| formula | system | functional | remark | result |
|---|---|---|---|---|
| 2×1-reconstructed Si(100) slab with both atoms of every dimer singly F-terminated | C atom (in C4F5; bonded to 2 C, and to Si of the surface) of reacted hexafluorobutadiene (split into C4F5 (on Si) and F (on Si)), coverage = 0.85/nm2 | HSE06 ΔSCF on r2SCAN+rVV10 geometries | not checked against measurements; other products may be lower | core-level shift of C 1s relative to C bonded to 2 C and F in gaseous C4F6 -3.42 eV |
| hydroxylated alpha-phase Al2O3 (0001) with 15.3 × 10¹⁴ bridging OH groups per cm² | C atom (in a molecule with no bond to the surface; bonded to 2 H, O and C; one of 3 alike) of intact adsorbed (3-aminopropyl)triethoxysilane, coverage = 0.73/nm2 | HSE06 ΔSCF on r2SCAN+rVV10 geometries | not checked against measurements | core-level C 1s binding-energy shift (relative to C bonded to 2 H, O and C in gaseous APTES) -0.49 eV |
| hydroxylated monoclinic HfO2(-111), with 2.3 terminal OH and 2.3 bridging OH per nm² | C atom (in C3H8HfN; bonded to 3 H and N) of the adsorbed product of the step O-H* + (O)2Hf(NEtMe)2* → (O)3Hf(NEtMe)* + HNEtMe (earlier: Hf(NEtMe)4 binds at O-H and loses NEtMe as HNEtMe, then the grafted group loses NEtMe as HNEtMe to another O-H), coverage 0.76 per nm² | HSE06 ΔSCF on r2SCAN+rVV10 geometries | not checked against measurements; the product may have lower forms | C 1s core-level shift (CLS) vs. C bonded to 3 H and N in gas-phase TEMAH, averaged over 4 such atoms 0.02 eV |
| dried a-SiO2 slab with a free OH coverage of 1.4 nm⁻² and strained Si exposed at the surface | C atom (bonded to H and 2 C; C-C 1.36 to 1.44 Å; one of 2 alike) of intact adsorbed MgCp2, coverage = 0.69/nm2 | r2SCAN ΔSCF on r2SCAN+rVV10 geometries | not checked against measurements; one small patch, and a learned potential made the glass; the surface is metastable, as it has a lower form; partly dissociated, with a bond stretched by over 18%; at best metastable, as a reacted form is lower | ΔE_B(C 1s) relative to C bound to H, 2 C and Mg in the free Mg(C5H5)2 molecule 0.75 eV; initial-state component of the C 1s core-level binding energy shift, referenced to C bonded to H, 2 C and Mg in isolated gas-phase MgCp2 1.40 eV; ΔBE_final(C 1s) vs. C bonded to H, 2 C and Mg in gas-phase Mg(C5H5)2 -0.65 eV |